{"formula": "AlLa2SrN", "sg": "P4/mmm", "xc": "optB86b-vdW", "volume per atom [Å^3/atom]": 26.6}
{"formula": "NbRb2SeI2Br3", "sg": "Fmm2", "xc": "DFT-PBEsol", "volume per atom [Å^3/atom]": 34.3}
{"formula": "Zr2HfNbSe8", "sg": "C2/m", "xc": "rVV10", "volume per atom [Å^3/atom]": 25.0}
{"formula": "TiPS", "sg": "Immm", "xc": "HISS+SOC", "volume per atom [Å^3/atom]": 15.0}
{"formula": "YClBr2", "sg": "C2/m", "xc": "r2SCAN+D3(BJ)", "volume per atom [Å^3/atom]": 33.8}
{"formula": "ordered CdSn0.5Si0.5As0.5Sb1.5", "sg": "P1", "xc": "DFT (LDA)", "volume per atom [Å^3/atom]": 29.5}
{"formula": "Sn4Zn2S3Se3", "sg": "P3m1", "xc": "GAM", "volume per atom [Å^3/atom]": 33.6}
{"formula": "ordered Ga0.2Al0.8P0.2As0.8", "sg": "Imm2", "xc": "optB86b-vdW", "volume per atom [Å^3/atom]": 22.7}
{"formula": "CoZrGe", "sg": "P4/nmm", "xc": "DFT-r2SCAN", "volume per atom [Å^3/atom]": 15.6}
{"formula": "MgBaO2", "sg": "Cmcm", "xc": "DFT-PBEsol", "volume per atom [Å^3/atom]": 15.4}
{"formula": "IrAl7", "sg": "Cmmm", "xc": "DFT-r2SCAN", "volume per atom [Å^3/atom]": 15.0}
{"formula": "NiPtCaSi2", "sg": "I-4m2", "xc": "DFT-HSE06", "volume per atom [Å^3/atom]": 16.2}